DFT results

La4Pt2Pd6Al7Ni [P-42m, tetragonal], far configuration by DFT-LDA -> D(E) averaged from about 0.4 eV below to about 0.4 eV above E_F 0.719 states/eV per atom
CaPd2Au4 intermetallic [I4/mmm, tetragonal], gallium atom occupying a gold lattice site (Ga(Au)), sublattice concentration 1/16 by DFT (PBEsol) -> D(E) averaged from about 0.4 eV below to about 0.4 eV above E_F 0.355 states/eV per atom
Hf3Zr3Co4Si6 (hafnium zirconium cobalt silicide) [Amm2, orthorhombic], gold atom occupying a cobalt lattice site (Au(Co)) (site 2 of 2), sublattice concentration 1/12 by r2SCAN meta-GGA -> D(E) averaged from about 0.4 eV below to about 0.4 eV above E_F 0.664 states/eV per atom
K2TiRuO6 (potassium titanium ruthenium oxide) [Fm-3m, cubic], neutral vacant titanium site (Va(Ti)), cell size N_atoms = 40 by DFT (PBEsol) -> D(E) averaged from about 0.4 eV below to about 0.4 eV above E_F 0.255 states/eV per atom
Zr2IrGa3 intermetallic [R-3m, rhombohedral] by r2SCAN meta-GGA -> D(E) averaged from about 0.4 eV below to about 0.4 eV above E_F 0.590 states/eV per atom
Ru4GeSi3 [P4/mmm, tetragonal], gallium atom occupying a germanium lattice site (Ga(Ge)), sublattice concentration 1/4 by HSE06 hybrid DFT -> D(E) averaged from about 0.4 eV below to about 0.4 eV above E_F 0.124 states/eV per atom
Pd3CuZn2 intermetallic [P4/mmm, tetragonal], neutral zinc on the palladium site (Zn(Pd)) (next to 4 Cu, 6 Pd and 4 Zn), cell size N_atoms = 24 by DFT-LDA -> D(E) averaged from about 0.4 eV below to about 0.4 eV above E_F 0.330 states/eV per atom
Sn4S3Se3Te2 [Pm, monoclinic], phosphorus atom occupying a sulfur lattice site (P(S)) (site 3 of 3), sublattice concentration 1/6 by r2SCAN+D3(BJ) -> D(E) averaged from about 0.4 eV below to about 0.4 eV above E_F 0.194 states/eV per atom
FeAl2 intermetallic [Fd-3m, cubic] by DFT (PBEsol) -> D(E) averaged from about 0.4 eV below to about 0.4 eV above E_F 0.656 states/eV per atom
Mg3PdAl3Ge2 (magnesium palladium aluminum germanide) [P-62m, hexagonal] by HLE17 -> D(E) averaged from about 0.4 eV below to about 0.4 eV above E_F 0.251 states/eV per atom
YPd4Al3 intermetallic [R-3m, rhombohedral], gallium atom occupying an aluminum lattice site (Ga(Al)) (7-fold site), sublattice concentration 1/12 by r2SCAN meta-GGA -> D(E) averaged from about 0.4 eV below to about 0.4 eV above E_F 0.386 states/eV per atom
NbSe2 (niobium selenide) [P63/mmc, hexagonal], tungsten atom occupying a niobium lattice site (W(Nb)) (site 1 of 2), 25% W-doped by rVV10 -> D(E) averaged from about 0.4 eV below to about 0.4 eV above E_F 0.604 states/eV per atom
Mg6ZnGa intermetallic [C2/m, monoclinic], neutral gallium on the zinc site (Ga(Zn)), cell size N_atoms = 32 by DFT (PBEsol) -> D(E) averaged from about 0.4 eV below to about 0.4 eV above E_F 0.403 states/eV per atom
CrMnSe4 (chromium manganese selenide), neutral vacant manganese site (Va(Mn)) in a sheet, cell size N_atoms = 36 by GAM -> D(E) averaged from about 0.4 eV below to about 0.4 eV above E_F 0.484 states/eV per atom, spin polarization ratio near the Fermi energy 53.84 %, cell spin magnetic moment 25.09 Bohr magnetons, highest spin magnetic moment among all atomic sites 3.408 Bohr magnetons
BaNi3Ge2 [P63/mmc], neutral Ni vacancy (12-fold site), 36-atom cell by r2SCAN+rVV10 -> D(E) averaged from about 0.4 eV below to about 0.4 eV above E_F 0.575 states/eV per atom
IrPdCoNiSi2 [Pmm2, orthorhombic] by r2SCAN+rVV10 -> D(E) averaged from about 0.4 eV below to about 0.4 eV above E_F 0.664 states/eV per atom, excess enthalpy over a mechanical mixture of P4mm IrPdNi2Si2 and P4mm IrPdCo2Si2 13.46 meV atom⁻¹
MgY2Sc intermetallic [P4mm, tetragonal] by optB88-vdW -> D(E) averaged from about 0.4 eV below to about 0.4 eV above E_F 1.466 states/eV per atom
Hf5Zr3N4 (hafnium zirconium nitride) [Cm, monoclinic] by DFT (PBEsol) -> D(E) averaged from about 0.4 eV below to about 0.4 eV above E_F 0.706 states/eV per atom, Voigt–Reuss–Hill shear modulus 74.88 GPa, Young's modulus (Voigt–Reuss–Hill average) 196.3 GPa, highest phonon frequency at q = 0 for the cell used in the calculation 521.3 1/cm, excess enthalpy over a mechanical mixture of P-3m1 Hf2N and P-3m1 Zr2N -1.421 meV atom⁻¹, ν_H 0.311
Ca2Pd2Cu4P5 [I4/mmm], neutral Ca vacancy, 26-atom cell by DFT (PBEsol) -> D(E) averaged from about 0.4 eV below to about 0.4 eV above E_F 0.347 states/eV per atom
FeCoRh2As4 [Cc] by r2SCAN meta-GGA -> D(E) averaged from about 0.4 eV below to about 0.4 eV above E_F 0.437 states/eV per atom, excess enthalpy over a mechanical mixture of Pmn21 CoRhAs2 and Pmn21 FeRhAs2 -6.690 meV atom⁻¹
Ti4Mn3Pd intermetallic [P4/mmm, tetragonal] by r2SCAN meta-GGA -> D(E) averaged from about 0.4 eV below to about 0.4 eV above E_F 0.617 states/eV per atom, spin polarization ratio near the Fermi energy -51.72 %, highest spin magnetic moment among all atomic sites 1.395 Bohr magnetons
In5As2Sb3 [C2/m, monoclinic] by HSE06 hybrid DFT -> D(E) averaged from about 0.4 eV below to about 0.4 eV above E_F 0.458 states/eV per atom
Hf3Ti3CoSb2 (hafnium titanium cobalt antimonide) [P-62m, hexagonal] by optB88-vdW -> D(E) averaged from about 0.4 eV below to about 0.4 eV above E_F 0.909 states/eV per atom
MgTaIr2 intermetallic [P4/mmm, tetragonal], neutral vacant tantalum site (Va(Ta)), cell size N_atoms = 32 by SCAN -> D(E) averaged from about 0.4 eV below to about 0.4 eV above E_F 0.386 states/eV per atom